DFT results

crystal; case; theory; distance from As to O (the 2 nearest O) [Å]; stretching force constant between As and O (the 2 nearest O) [eV/Å²]; distance from As to O (the 3rd nearest O) [Å]; stretching force constant between As and O (the 3rd nearest O) [eV/Å²]; distance from As to O (the 4th nearest O) [Å]; stretching force constant between As and O (the 4th nearest O) [eV/Å²]
β-gallium oxide; point defect As_Ga, octahedral Ga site, neutral charge state; r2SCAN; 1.92; 5.9; 1.99; 2.4; 2.24; -0.2